Q: What does DFT-r2SCAN give for an O atom (bonded to 2 In and 2 Ga; 2.78 Å from the defect) at interstitial H (charge +1; as a hydroxyl; nearest metals In at 2.5 Å, Ga at 2.6 Å, In at 2.6 Å, Ga at 2.8 Å and In at 2.8 Å) in amorphous In-Ga oxide (In:Ga = 2:1) (remark: not checked against measurements; a learned potential made the glass; without the cell's charged background, about 0.2 eV higher per unit of positive charge; with the core hole its sign may differ)?
A: The ΔEB(O 1s, initial state) with respect to the pristine-film O average is 0.40 eV and the initial-state O 1s core-level binding energy shift relative to the same atom in the defect-free structure is -0.01 eV.

Task: estimate the DFT-r2SCAN result for an O atom (bonded to 1 In and 2 Ga; 3.63 Å from the defect) at interstitial H (charge +1; as a hydroxyl; nearest metals Ga at 2.4 Å, Ga at 2.5 Å, Ga at 3.2 Å, Ga at 3.2 Å and In at 3.5 Å) in amorphous In-Ga-Zn-O (In:Ga:Zn = 2:3:1) (remark: not checked against measurements; a learned potential made the glass; includes a lasting rearrangement of the glass; without the cell's charged background, about 0.2 eV higher per unit of positive charge; with the core hole its sign may differ).
Answer: ΔEB(O 1s, initial state) with respect to the pristine-film O average -0.28 eV and initial-state O 1s core-level binding energy shift relative to the same atom in the defect-free structure -0.04 eV

Q: What does DFT-r2SCAN give for an O atom (bonded to 4 In and 1 Zn; to 3 In and 1 Zn without the defect; 3.93 Å from the defect) at interstitial H (charge -1; as a hydroxyl; nearest metals In at 2.6 Å, In at 2.8 Å, In at 2.8 Å, In at 2.8 Å and In at 3.2 Å) in amorphous In-Zn oxide (In:Zn = 2:1) (remark: not checked against measurements; a learned potential made the glass; it may ionize in a larger cell; metals trap two of the electrons, and in HSE06 such forms are almost never as stable as charge +1; includes a lasting rearrangement of the glass; without the cell's charged background, about 0.2 eV higher per unit of positive charge; with the core hole its sign may differ)?
A: The ΔEB(O 1s, initial state) with respect to the pristine-film O average is 0.28 eV and the initial-state O 1s core-level binding energy shift relative to the same atom in the defect-free structure is 0.28 eV.

Q: What does DFT-r2SCAN give for an O atom (bonded to 3 Ga and 1 Zn; 3.46 Å from the defect) at interstitial H (charge -1; as a hydroxyl; nearest metals Ga at 2.4 Å, In at 2.4 Å, Ga at 2.5 Å, Zn at 2.6 Å and Ga at 2.7 Å) in amorphous In-Ga-Zn oxide (In:Ga:Zn = 1:4:1) (remark: not checked against measurements; a learned potential made the glass; metals trap two of the electrons, and in HSE06 such forms are almost never as stable as charge +1; without the cell's charged background, about 0.2 eV higher per unit of positive charge; with the core hole its sign may differ)?
A: The ΔEB(O 1s, initial state) with respect to the pristine-film O average is 0.20 eV and the initial-state O 1s core-level binding energy shift relative to the same atom in the defect-free structure is 0.08 eV.

Q: What does DFT-r2SCAN give for an O atom (bonded to 1 In and 3 Ga; to 1 In and 2 Ga without the defect; 2.55 Å from the defect) at an O vacancy holding two H (charge +2; as one H on metal and a hydroxyl; the missing O was bonded to 1 In, 1 Ga and 1 Zn; nearest metals Zn at 1.9 Å, Ga at 2.1 Å, In at 2.9 Å, Ga at 3.3 Å and Ga at 3.3 Å) in amorphous In-Ga-Zn-O (In:Ga:Zn = 1:2:1) (remark: not checked against measurements; a learned potential made the glass; without the cell's charged background, about 0.2 eV higher per unit of positive charge; with the core hole its sign may differ)?
A: The ΔEB(O 1s, initial state) with respect to the pristine-film O average is 0.92 eV and the initial-state O 1s core-level binding energy shift relative to the same atom in the defect-free structure is 1.05 eV.

Task: estimate the DFT-r2SCAN result for an O atom (bonded to 2 In and 1 Ga; 3.51 Å from the defect) at an O vacancy (charge +2; the missing O was bonded to 2 In, 1 Ga and 1 Zn; nearest metals In at 2.3 Å, In at 2.3 Å, Ga at 2.3 Å, Zn at 2.4 Å and Ga at 3.6 Å) in amorphous In-Ga-Zn-O (In:Ga:Zn = 3:2:1) (remark: not checked against measurements; a learned potential made the glass; includes a lasting rearrangement of the glass; without the cell's charged background, about 0.2 eV higher per unit of positive charge; with the core hole its sign may differ).
Answer: ΔEB(O 1s, initial state) with respect to the pristine-film O average 0.26 eV and initial-state O 1s core-level binding energy shift relative to the same atom in the defect-free structure 0.12 eV